Calculated properties

bcc Mo(110) / I4/mmm Pt2Si(112) junction, from bottom to top, interface supercell of 6:2 surface cells, strain no more than 2.9%, close-packed rows 16° off those of the crystal before / r²SCAN (remark: this method missed its lab check; an idealized interface) / W_adh, Pt2Si on Mo: 3.64 J/m^2
fcc-Cu(111)/bcc-Ta(110) (2 ML)/fcc-Cu(111) junction, layers given from bottom to top, coincidence supercell of 14:10:14 surface cells, strain ≤ 2.1%, close-packed directions rotated by 9° then 9° from one crystal to the next, leads in twin orientation / GGA-PBEsol (remark: the same calculation in r2SCAN missed its lab check; an idealized interface) / work of adhesion between the tantalum and the upper copper: 3.63 J/m^2
CsCl-type NiAl(110) / Si-terminated fluorite CoSi2(111) junction, listed from the bottom up, strained by up to 2.8%, each crystal's close-packed rows turned from the last one's by 9° / RPBE (remark: the same calculation in r2SCAN missed its lab check; an idealized interface) / interfacial work of adhesion between the NiAl underlayer and the CoSi2 overlayer: 2.00 J/m^2
the Ir2Si-terminated MnP-type IrSi(101) / 7 atomic planes of Ta-terminated rock-salt TaN(111) / Ir2Si-terminated MnP-type IrSi(101) junction, listed from the bottom up, matched at 4:12:4 surface cells, strained by up to 3.1%, each crystal's close-packed rows turned from the last one's by 13° then 13°, the two leads aligned / GGA-PBEsol (remark: the same calculation in r2SCAN missed its lab check; an idealized interface; a layer is distorted or partly rebuilt; a lower structure may exist) / W_adh of the upper IrSi on TaN: 5.47 J/m^2
C11b MoSi2(110) / CsCl-type RhAl(110) junction, from bottom to top, interface supercell of 8:11 surface cells, strain no more than 2.2%, close-packed rows 13° off those of the crystal before / RPBE (remark: the same calculation in r2SCAN missed its lab check; an idealized interface) / interfacial work of adhesion between the MoSi2 underlayer and the RhAl overlayer: 2.33 J/m^2
the bcc W(110) / Pd3Si-terminated Fe2P-type Pd2Si(0001) junction, listed from the bottom up, matched at 21:4 surface cells, strained by up to 1.9%, each crystal's close-packed rows turned from the last one's by 14° / r²SCAN (remark: this method missed its lab check; an idealized interface) / W_adh, Pd2Si on W: 3.67 J/m^2
coincidence interface of Ir(111) with TiN(001), near-coincidence 16:11 cell, rotated through 4.3°, TiN layer under 3.6% and 0.3% in-plane strain / r²SCAN+rVV10 (remark: the same calculation in r2SCAN missed its lab check; an idealized interface; the partner is strained, as a thick film wouldn't be; a lower structure may exist) / interfacial work of adhesion: 2.81 J/m^2
fcc Cu(111) / D513 Pd2Al3(11-20) junction, from bottom to top, interface supercell of 20:3 surface cells, strain no more than 1.1%, close-packed rows 13° off those of the crystal before / GGA-PBEsol (remark: the same calculation in r2SCAN missed its lab check; an idealized interface) / W_adh, Pd2Al3 on Cu: 2.62 J/m^2
hcp Ti(0001) / Si-terminated fluorite CoSi2(111) junction, from bottom to top, interface supercell of 12:7 surface cells, strain no more than 1.1%, close-packed rows 11° off those of the crystal before / RPBE (remark: the same calculation in r2SCAN missed its lab check; an idealized interface) / W_adh, CoSi2 on Ti: 3.25 J/m^2
rock-salt ZrN(001) barrier layer of 4 atomic planes between fcc Rh(111) leads, bottom-to-top order, 5:3:5 commensurate interface supercell (surface cells per layer), max. strain 1.6%, layer-to-layer twist of close-packed rows 14°, then 14°, top and bottom electrodes aligned / RPBE (remark: the same calculation in r2SCAN missed its lab check; an idealized interface) / Wa of the upper Rh/ZrN interface: 1.93 J/m^2
Ir(111) under a methylated silica monolayer that faces it with 4 methyl groups per Si8O12 cell, as a model for low-κ dielectrics / r²SCAN+rVV10 (remark: not checked against measurements; an idealized interface) / interfacial work of adhesion: 0.228 J/m^2
the Ta-terminated rock-salt TaN(111) / fcc Al(111) junction, listed from the bottom up, matched at 13:16 surface cells, strained by up to 0.4%, each crystal's close-packed rows turned from the last one's by 14° / RPBE (remark: the same calculation in r2SCAN missed its lab check; an idealized interface) / Al-on-TaN work of adhesion: 3.02 J/m^2
Ir/Ru/Ir trilayer of fcc Ir(111) and hcp Ru(0001), the Ru being 4 atomic planes thick, stack read upward, imposed strain up to 0.4%, close-packed rows along a common direction, upper lead aligned with the lower / r²SCAN (remark: this method missed its lab check; an idealized interface) / work of adhesion between the ruthenium and the upper iridium: 5.47 J/m^2
hcp Ru(0001) / 7 atomic planes of N-terminated rock-salt TiN(111) / bcc Mo(110) junction, written from the bottom layer up, lattice-matched with 15:12:14 surface cells, strains up to 3.8%, close-packed rows misoriented by 19° at the lower interface and 0° at the upper / RPBE (remark: the same calculation in r2SCAN missed its lab check; an idealized interface) / Wa(TiN on bottom Ru): 1.87 J/m^2 / Wa of the upper Mo/TiN interface: 3.79 J/m^2
D023 Al3Zr(114) / 4 atomic planes of hcp Ru(0001) / D023 Al3Zr(114) junction, stacked bottom to top, 2:18:2 surface unit cells, max. strain 3%, parallel close-packed directions, aligned electrodes / r²SCAN (remark: this method missed its lab check; an idealized interface; a lower structure may exist) / work of adhesion Wad between the Ru layer and the top Al3Zr layer: 4.26 J/m^2
the bcc W(110) / D022 Al3Nb(112) junction, listed from the bottom up, matched at 12:3 surface cells, strained by up to 1%, close-packed rows parallel / RPBE (remark: the same calculation in r2SCAN missed its lab check; an idealized interface) / W_adh, Al3Nb on W: 3.83 J/m^2